Calculated properties

According to r2SCAN, Zn on the Ni site in TiNiAg (I4mm, No. 107) (1 in 9) has a ΔE_sub of 0.44 eV.

According to HISS+SOC, the (101̄0) surface plane of Sr₃P₂ (P3̄m1, No. 164) (8.8 Å film) has a computed bandgap energy of 0.48 eV.

At the vdW-DF3-opt2 level, a sheet of Hf₂S₃Se (P3̄m1, No. 164) (2 layers) shows an electron affinity of 5.45 eV.

According to HSE06, SrMoNiP₂ (I4̄m2, No. 119) has a computed bandgap energy of 0.00 eV.

According to HSEsol, Co₄P₄TeSe₃ (Pc, No. 7) has a cell volume per atom of 14.7 Å³/atom.

At the HSE06 level, the (100) surface plane of BaMnN₃ (Cmcm, No. 63) (6.2 Å film) (remark: doubtful: the cells may differ in a second way, such as a distortion that only some of them made, so their differences needn't come from the stated change) shows a net magnetic moment μ of 0.23 Bohr magnetons per atom.

According to MACE-MPA-0 (machine-learned potential), the (10-10) surface of UHg2 (P6/mmm) (8.8 Å film) has a surface energy σ of 0.69 J m⁻².

According to PBEsol, the (112̄0) surface plane of TiVC₂ (P6₃/mmc, No. 194) (7.4 Å film) has a computed bandgap energy of 0.00 eV.

According to PET-MAD-S 1.6 (machine-learned potential), a sheet of Nb₂AgF₁₂ (P1̄, No. 2) (1 layer) (remark: doubtful: it includes the strain energy of another functional's geometry) has a heat of formation of -2.92 eV atom⁻¹.

At the r2SCAN level, the neutral Ba self-interstitial in Ba₂CaAu (R3m, No. 160) (28-atom cell) (remark: doubtful: the cell, or its vacuum, may be too small for this result) shows a near-Fermi-level density of states (DOS, window half-width ≈ 0.4 eV) of 1.110 states/eV per atom.

According to rVV10, Sb substituting for Te (site 2 of 5) in Sn3Ge5S3Te5 (Pm) (10% Sb) has a computed E_gap (HOMO-LUMO) of 0.000 eV.

At the r²SCAN+SOC level, Sn on the Zr site in Zr₂S (P6₃/mmc, No. 194) (1 in 16) shows a near-Fermi-level density of states (DOS, window half-width ≈ 0.4 eV) of 0.473 states/eV per atom.

At the r²SCAN+rVV10 level, Mg₂In₄AlZnSn₄ (I222, No. 23) shows a near-Fermi-level density of states (DOS, window half-width ≈ 0.4 eV) of 0.329 states/eV per atom and a formation energy referenced to the Ibam phases of MgIn₂ZnSn₂ and MgIn₂AlSn₂ of 0.536 meV atom⁻¹.

At the r²SCANh level, LiZrRhPb (F-43m) shows a computed maximum gap around the Fermi energy of 1.789 eV and a computed E_gap (HOMO-LUMO) of 1.789 eV.

At the HSE06 level, BaOsCoO₆ (P312, No. 149) shows a computed maximum gap around the Fermi energy of 1.644 eV, a computed E_gap (HOMO-LUMO) of 1.644 eV and a maximum local spin moment of 0.538 μ_B.

According to HSE06, η-Ti₄Cu₂O has a near-Fermi-level density of states (DOS, window half-width ≈ 0.4 eV) of 0.337 states/eV per atom, a spin polarisation near the Fermi level of -11.16 % and a maximum local spin moment of 0.489 μ_B.